| crystal | symmetry | case | method | defect formation energy [eV] |
|---|---|---|---|---|
| SnAl₅Ca₂Sr₃ | P-6m2 | neutral hydrogen interstitial, supercell size: 33 atoms, reference: pure elements | PET-OMAD-S (machine-learned potential) | -0.4 |